HSE06 run on La2Al4O9 (Pbam) finished: calculated band gap = 5.30 eV
r2SCAN run on Hf3 Sr2 Te2 (I4/mmm, no. 139) finished: calculated band gap = 0.00 eV
r2SCAN run on θ-tantalum nitride (P-6m2, no. 187), spin polarisation off finished: calculated band gap = 0.00 eV; vs experiment: TaN (ε, hexagonal B35): band gap 0 eV (a metal, no gap)
HSE06 run on CsBa6HfRu4O18 (P3m1) finished: calculated band gap = 1.24 eV